Si(100)-(2×1), with one F on each dimer atom, surface Si atom (bonded to F and 3 Si, and to N of the adsorbate; 1.3 Å below the adsorbate-free surface's top heavy atom) beside intact adsorbed N2H4, coverage 0.85 per nm² by r2SCAN+rVV10 => silicon–fluorine bond length 1.64 angstrom, minimum bond distance r_min(Si–Si) 2.37 angstrom, max. Si-Si bond distance 2.49 angstrom, Si–N bond length to the adsorbate 2.09 angstrom